Computed values

Crystal, Method, Remark, Valence band offset (film relative to the substrate) [eV], Conduction band offset (film relative to the substrate) [eV]
cubic Ho2O3 (100)/cubic RbHgF3 (100) junction, r2SCAN+rVV10 with HSE06 band edges, 4f levels left out, 0.0799, 3.39
cubic BP (110)/tetragonal Ca4Sb2O (001) junction, r2SCAN+rVV10 with HSE06 band edges, -, 0.152, 0.738
"tetragonal MgSb2O6 (001)/trigonal SiO2 (10-11) junction, fit 3", r2SCAN+rVV10 with HSE06 band edges, -, 0.971, -3.62
tetragonal BaSrTi2O6 (100) [perovskite (110)]/trigonal Si3N4 (10-10) junction, r2SCAN+rVV10 with HSE06 band edges, -, -1.67, -4.50
"cubic Ar (111)/rhombohedral CaPtF6 (01-12) junction, fit 3", r2SCAN+rVV10 with HSE06 band edges, -, -1.50, 4.27
tetragonal ZrGeO4 (001)/trigonal GeO2 (10-11) junction, r2SCAN+rVV10 with HSE06 band edges, -, -0.0771, 0.313
cubic Li2O (111)/tetragonal Bi2O2Se (112) junction, r2SCAN+rVV10 with HSE06 band edges, -, -0.866, 4.85
"P42/ncm AuBr(001) on Pm-3m BaSnO3(100), fit 2", r2SCAN+rVV10 with HSE06 band edges, -, 0.828, 0.747
P42/mnm MgTa2O6(100) on P4mm BaTiO3(100), r2SCAN+rVV10 with HSE06 band edges, -, -0.373, 0.786
orthorhombic LiC (011)/monoclinic HfZrO4 (001) [ferroelectric hafnia (100)] junction, r2SCAN+rVV10 with HSE06 band edges, -, 0.926, -0.151
rhombohedral GeSb2Te4 (0001)/tetragonal BaWO4 (101) junction, r2SCAN+rVV10 with HSE06 band edges, -, 2.45, -3.54
cubic MgS (100)/cubic BAs (110) junction, r2SCAN+rVV10 with HSE06 band edges, -, -1.58, 0.498
cubic GaP (110)/cubic RuTe2 (110) junction, r2SCAN+rVV10 with HSE06 band edges, -, 0.467, 1.98
rhombohedral Sb2Te3 (0001)/tetragonal BiOF (001) junction, r2SCAN+rVV10 with HSE06 band edges, -, 2.49, -1.50
"cubic ZnTe (110)/trigonal SiO2 (10-10) junction, fit 3", r2SCAN+rVV10 with HSE06 band edges, -, 3.69, -2.14
"tetragonal XeIF7 (110)/HfO2 (010) (Pbca) junction, fit 2", r2SCAN+rVV10 with HSE06 band edges, -, -0.847, -2.16